Simulation summary

HSE gives the Zn4Ag3Rh (110) surface (P4/mmm) (8.6 Å slab) (remark: doubtful) a mean density of states in a window of roughly ±0.2 eV centred on EF of 0.343 states/eV per atom.
WC gives an indium dopant on a silicon site (InSi) in Sn2GeSi (P-6m2) (substituted fraction x = 1/8) a mean density of states in a window of roughly ±0.4 eV centred on EF of 0.123 states/eV per atom.
HSE predicts that the (100) surface of InGa4P2As3 (I-4m2) (6.0 Å film) has a calculated lowest direct bandgap of 1.379 eV.
HSE gives the SnMgSr (100) surface (Pnma) (16.2 Å slab) a calculated electronic band gap of 0.2 eV.
GGA-PBEsol gives the HgCd2S2Te (100) surface (I-4m2) (10.8 Å slab) an ionization energy of 5.3 eV.
HSE gives a neutral chromium antisite on the niobium site (CrNb) in MnCrNb2 (P4/mmm) (supercell size: 32 atoms) a mean density of states in a window of roughly ±0.4 eV centred on EF of 0.527 states/eV per atom.
GGA-PBEsol gives the ZnNiPt2 (100) surface (I4/mmm) (5.8 Å slab) a work function Φ of 5.2 eV.
GGA-PBEsol predicts that Cd substituting for Au in Ba3Au2Zn2As4 (P-3m1) (1 in 6) has a substitutional energy of 0.9 eV.
PET-OMAD-S (machine-learned potential) predicts that the ZnZr2N (100) surface (Cmcm) (4.9 Å slab) has a specific surface energy of 2.1 J/m2.
v2-sregTM predicts that a (11-20)-oriented slab of AlAuTi (thickness ≈ 11 Å, Ga substituted for the outermost Al) (remark: doubtful) has a work function Φ of 4.7 eV.
TM predicts that a vanadium dopant on a hafnium site in HfBa2Te4 (P2_1/m) (substituted fraction x = 1/4) has a total magnetization of the cell of 1 Bohr magnetons and a largest atomic spin magnetic moment of 1.061 Bohr magnetons.
GAM gives a bismuth dopant on a copper site (BiCu) in delafossite InCuO2 (substituted fraction x = 1/7) (remark: doubtful: the moment doesn't fit the electron count, so bands are partly filled on this k-mesh) a total magnetization of the cell of 1.477 Bohr magnetons and a largest atomic spin magnetic moment of 0.380 Bohr magnetons.
MACE-MPA-0 (machine-learned potential) predicts that VCo3 (Pm-3m) has a formation energy per atom of -0.2 eV/atom.
HSE12s gives V2Nb3HfN6 (P3m1) a mean density of states in a window of roughly ±0.4 eV centred on EF of 0.220 states/eV per atom.
r²SCAN gives a neutral vacant nickel site (VNi) (site 3 of 5) in GaNi14Cr (P4/mmm) (32-atom simulation cell, with respect to the elemental phases) a formation enthalpy of 1.7 eV.
DFT-LDA predicts that the Mg2SeTe (10-10) surface (R-3m) (10.4 Å slab) (remark: doubtful: it includes the strain energy of another functional's geometry) has a specific surface energy of 0.9 J/m2.